r2SCAN+rVV10 run on x = 1.75 composition of a-SiOₓ modeled by Si40O70, reaction Si-O + HCl → Si-Cl + H-O of one molecule with one Si-O bond, mean over 3 typical bonds (remark: this method missed its lab check on reaction energies; the glass is a bond-switching model) finished: energy of the product minus that of the free molecule plus the empty glass = 1.00 eV